First-principles data

## Mg4Cu [I4/m]
DFT-r2SCAN results
mean Bader basin volume (Mg): 13.3 Å³
mean Bader basin volume (Cu): 43.9 Å³

## CrB-type YGe
DFT-r2SCAN results
plasma frequency: 3.90 eV
rms Fermi velocity: 5.50 ×10⁵ m/s
resistivity times mean free path: 18.4 ×10⁻¹⁶ Ω m²
lowest plasma frequency: 2.02 eV
highest plasma frequency: 5.71 eV
resistivity times mean free path along best axis: 8.33 ×10⁻¹⁶ Ω m²

## C13H14BrNO3S [P-1]
r2SCAN+rVV10 results
mean Bader basin volume (C): 10.7 Å³
mean Bader basin volume (H): 5.6 Å³
mean Bader basin volume (O): 17.2 Å³
mean Bader basin volume (N): 13.2 Å³
mean Bader basin volume (S): 5.0 Å³
mean Bader basin volume (Br): 36.9 Å³

## YCo4Al8 [I4/mmm]
DFT-r2SCAN results
resistivity times mean free path along worst axis: 34.7 ×10⁻¹⁶ Ω m²
spin polarisation of current: 66 %

## Ba12RhPd6 [R-3]
DFT-r2SCAN results
nearest neighbours (Ba–Rh): 3.01 Å
nearest neighbours (Ba–Pd): 3.10 Å

## Zn3Ga3Al [P63/m]
DFT-r2SCAN results
reflectance (450 nm): 95 %
reflectance (550 nm): 95 %
reflectance (633 nm): 95 %
reflectance (650 nm): 95 %

## SrNbF7 [P21/m]
DFT-r2SCAN results
distance to the next valence band: 0.05 eV

## Ni3Sb [Pm-3m]
DFT-r2SCAN results
plasma frequency: 4.25 eV
rms Fermi velocity: 3.23 ×10⁵ m/s
resistivity times mean free path: 9.84 ×10⁻¹⁶ Ω m²
spin polarisation of current: 43 %

## BaPtZnIn [R3m]
DFT-r2SCAN results
states at Fermi level with spin-orbit coupling: 0.42 per eV per atom

## Ga2AlCrO6 [R3]
r2SCAN+U results
quadrupole coupling size (Cr): 0.550 MHz
highest NQR line (Cr): 0.275 MHz

## Sr2CeThN4 [P2/m]
r2SCAN shifted to the HSE06 gap results
refractive index at long wavelengths: 2.65
electronic permittivity: 7.03
refractive index at 589 nm: 3.21
birefringence at long wavelengths: 0.214
birefringence at 589 nm: 0.491
onset of direct absorption at 1 per μm: 1.97 eV

## Cu6Se2S [C2/m]
DFT-r2SCAN results
formation energy: -0.10 eV/atom